Computed values

compound & space group & functional & remark & result \\
\hline
AlGa$_{4}$P$_{5}$ & I-4 & r2SCAN & without LO-TO splitting & highest-frequency Γ mode without LO–TO splitting 436 cm-1 \\
SnIrCoMn & Pmmm & r2SCAN & doubtful: it relaxed to a cell whose proportions differ from the given one's by over 8% & magnetic moment 1.28 Bohr magnetons per atom \\
BiSrF$_{5}$ & C2/c & PBEsol & - & V/N 14.3 Å³ per atom \\
InNaCs$_{2}$Br$_{4}$ & P2/m & r2SCAN & - & effective mass of electrons 0.63 m_0 \\